First-principles data

orthorhombic Pt-Ag-Ni-Al compound PtAgNi₂Al₄ (Amm2, #38), keeping the PtCoNi₂Al₄ lattice by r²SCAN => mean nearest-neighbour (NN) spacing 2.491 Å, ⟨d⟩ from the Ag site to its 8 NNs 2.604 Å
monoclinic Si₃TeO₈ (C2, #5), keeping the TeSe₃O₈ lattice by GGA-PBEsol => mean nearest-neighbour (NN) spacing 1.652 Å, Si-site bond distance averaged over the first neighbor shell 1.625 Å
monoclinic copper nickel selenide CuNi₂Se₄ (C2/m, #12), keeping the CuFe₂Se₄ lattice by r²SCAN => mean nearest-neighbour (NN) spacing 2.445 Å, ⟨d⟩ from the Ni site to its 6 NNs 2.439 Å
rhombohedral sodium trichloride (NaCl₃) (R-3m, #166), +1% axial strain along [1-100] at fixed cross-section by GGA-PBEsol => mean nearest-neighbour (NN) spacing 2.414 Å, shortest bond length from Cl to its first coordination sphere 2.275 Å, maximum distance from Cl to its first-shell neighbors 2.275 Å
hexagonal Pt-Cu compound Pt₅Cu (P-62m, #189), applied [0001]–[1-100] shear of +3.6% by r²SCAN => mean nearest-neighbour (NN) spacing 2.732 Å, shortest bond length from Pt to its first coordination sphere 2.731 Å, maximum distance from Pt to its first-shell neighbors 2.837 Å
hexagonal xenon (Xe) (P6₃/mmc, #194), -3.6% (0001) biaxial strain, out-of-plane dimension fixed by HSE06+D3 => mean nearest-neighbour (NN) spacing 4.509 Å, shortest bond length from Xe to its first coordination sphere 4.509 Å, maximum distance from Xe to its first-shell neighbors 4.619 Å
Mn2CuGe (P4/mmm), spins up-up-down-down by GGA-PBEsol => mean nearest-neighbour (NN) spacing 2.571 Å
monoclinic K₂Fe₂AlGaH₁₂ (C2, #5), +3% (001) biaxial strain, out-of-plane dimension fixed by r²SCAN => mean nearest-neighbour (NN) spacing 1.721 Å, shortest bond length from Al to its first coordination sphere 1.800 Å, maximum distance from Al to its first-shell neighbors 1.811 Å
tetragonal Mn-Fe-Co compound Mn₅Fe₂Co₃ (P4/mmm, #123), +2% (100) biaxial strain, out-of-plane dimension fixed by GGA-PBEsol => mean nearest-neighbour (NN) spacing 2.446 Å, shortest bond length from Fe to its first coordination sphere 2.435 Å, maximum distance from Fe to its first-shell neighbors 2.443 Å
hexagonal indium nitride, applied [1-100]–[11-20] shear of +2.25% by r²SCAN => mean nearest-neighbour (NN) spacing 2.160 Å, shortest bond length from In to its first coordination sphere 2.160 Å, maximum distance from In to its first-shell neighbors 2.171 Å
orthorhombic yttrium tantalum oxide Y₃TaO₇ (Cmcm, #63), applied [001]–[100] shear of +2.25% by HSE => mean nearest-neighbour (NN) spacing 2.085 Å, shortest bond length from O to its first coordination sphere 1.967 Å, maximum distance from O to its first-shell neighbors 2.359 Å
V5Ge3 (P63/mcm), +3% biaxial strain in the (0001) plane, other dimensions held by r²SCAN (remark: doubtful) => mean nearest-neighbour (NN) spacing 2.526 Å, shortest bond length from Ge to its first coordination sphere 2.544 Å, maximum distance from Ge to its first-shell neighbors 3.006 Å